Computed values

the reaction of adsorbed H$_{2}$O with adsorbed oxygen to form 2 adsorbed OH on Ir(111) carrying 9.7 preadsorbed O atoms per nm² (A = 1.03 nm²) was studied in harmonic transition-state theory on rev-vdW-DF2 (remark: this method missed its lab check on clean surfaces' barriers; the layer rearranges into a higher form than its reference, and a lower one may exist; the search may have missed a lower arrangement of the layer), where its log10 of the forward rate constant in s⁻¹ at 200 °C, per site at unit coverages equals 11.6, its log10 of the forward rate constant in s⁻¹ at 300 °C, per site at unit coverages equals 11.7, its log10 of the forward rate constant in s⁻¹ at 400 °C, per site at unit coverages equals 11.8 and its base-10 logarithm of the per-site reverse rate constant in s⁻¹ at 300 °C and unit coverages equals 11.5.
Within harmonic transition-state theory on RPBE//rev-vdW-DF2, H–O bond cleavage in adsorbed OH, leaving H* and O*, on Ni$_{2}$Al$_{3}$(10$\bar{1}$1) with Al termination is found to have a log₁₀ of the forward rate constant k$_{f}$ (s⁻¹) at 200 °C of 3.9, a log₁₀ of the forward rate constant k$_{f}$ (s⁻¹) at 300 °C of 5.4, a log₁₀ of the forward rate constant k$_{f}$ (s⁻¹) at 400 °C of 6.6 and a base-10 logarithm of the per-site reverse rate constant in s⁻¹ at 300 °C and unit coverages of -0.7.
the reaction AlCl3* → AlCl2* + Cl* on Al-terminated γ-TiAl(110) precovered with 6.6 I per nm² (1.37 nm² cell) was studied in harmonic transition-state theory on r2SCAN+rVV10//rev-vdW-DF2 (remark: the same calculation in rev-vdW-DF2 missed its lab check on clean surfaces' barriers; the surface itself rearranges; the barrier may be far too high, as the path may not begin at the reactant's lowest pose; may include a further rebuilding of the surface; the slab's lower magnetic state isn't used; may be too fast, as any rise to the separated fragments isn't counted), where its log₁₀ of the forward rate constant k$_{f}$ (s⁻¹) at 200 °C equals 1.8, its log₁₀ of the forward rate constant k$_{f}$ (s⁻¹) at 300 °C equals 3.5 and its log₁₀ of the forward rate constant k$_{f}$ (s⁻¹) at 400 °C equals 4.7.
Within harmonic transition-state theory on RPBE//rev-vdW-DF2, the decomposition of SiI$_{2}$N(CH$_{3}$)$_{2}$* into SiIN(CH$_{3}$)$_{2}$* and I* over the Mo/Si-terminated (110) facet of MoSi$_{2}$ in its tetragonal phase (remark: an adsorbate has partly split; no saddle was found on the path) is found to have a log₁₀ of the forward rate constant k$_{f}$ (s⁻¹) at 200 °C of 9.6, a log₁₀ of the forward rate constant k$_{f}$ (s⁻¹) at 300 °C of 10.0, a log₁₀ of the forward rate constant k$_{f}$ (s⁻¹) at 400 °C of 10.3 and a base-10 logarithm of the per-site reverse rate constant in s⁻¹ at 300 °C and unit coverages of 13.1.
Within harmonic transition-state theory on r2SCAN+rVV10//rev-vdW-DF2, the reaction SiCl4* → SiCl3* + Cl* on Si-terminated TaSi2(10-12) precovered with 3.9 N(CH3)2 per nm² (1.53 nm² cell) (remark: the same calculation in rev-vdW-DF2 missed its lab check on clean surfaces' barriers; the barrier may be too low, as DFT didn't follow the whole path; may be too fast, as any rise to the separated fragments isn't counted) is found to have a log₁₀ of the forward rate constant k$_{f}$ (s⁻¹) at 200 °C of -2.3, a log₁₀ of the forward rate constant k$_{f}$ (s⁻¹) at 300 °C of 0.4, a log₁₀ of the forward rate constant k$_{f}$ (s⁻¹) at 400 °C of 2.3 and a log10 of the probability of reaction per impinging gas molecule at 300 °C, provided the layer does not block it of -12.0.
the reaction Ru(cymene)(tmm)* → Ru(cyclo[C(CH(CH3)2)CHCHC(CH2)CHCH])(tmm)* + H* on Ru(0001) precovered with 7.5 O per nm² (1.59 nm² cell, cymene: p-cymene, tmm: trimethylenemethane) was studied in harmonic transition-state theory on optB88-vdW//rev-vdW-DF2 (remark: the same calculation in rev-vdW-DF2 missed its lab check on clean surfaces' barriers; the barrier may be too high, as the path starts above the reactants' lowest state; may be too fast, as any rise to the separated fragments isn't counted), where its log₁₀ of the forward rate constant k$_{f}$ (s⁻¹) at 200 °C equals 3.4, its log₁₀ of the forward rate constant k$_{f}$ (s⁻¹) at 300 °C equals 4.9 and its log₁₀ of the forward rate constant k$_{f}$ (s⁻¹) at 400 °C equals 6.0.
Within harmonic transition-state theory on RPBE//rev-vdW-DF2, the reaction CoCp(CO)2* → CoCp(CO)* + CO* on Si-terminated CoSi2(111) precovered with 6.1 I per nm² (A = 1.49 nm²) (remark: the layer rearranges into a higher form than its reference, and a lower one may exist; the search may have missed a lower arrangement of the layer; may be too fast, as any rise to the separated fragments isn't counted; the reactant is unbound in this method, so this means little) is found to have a log₁₀ of the forward rate constant k$_{f}$ (s⁻¹) at 200 °C of -29.4, a log₁₀ of the forward rate constant k$_{f}$ (s⁻¹) at 300 °C of -22.6 and a log₁₀ of the forward rate constant k$_{f}$ (s⁻¹) at 400 °C of -17.8.
the reaction chd* → cyclo[CH2CHCHCHCHCH]* + H* on Al/Ru-terminated RuAl(110) (chd: 1,3-cyclohexadiene) was studied in harmonic transition-state theory on optB88-vdW//rev-vdW-DF2 (remark: the same calculation in rev-vdW-DF2 missed its lab check on barriers), where its log₁₀ of the forward rate constant k$_{f}$ (s⁻¹) at 200 °C equals 10.4, its log₁₀ of the forward rate constant k$_{f}$ (s⁻¹) at 300 °C equals 10.8, its log₁₀ of the forward rate constant k$_{f}$ (s⁻¹) at 400 °C equals 11.0, its base-10 logarithm of the per-site reverse rate constant in s⁻¹ at 300 °C and unit coverages equals 6.8 and its reactive sticking coefficient at 300 °C (log10) equals 0.0.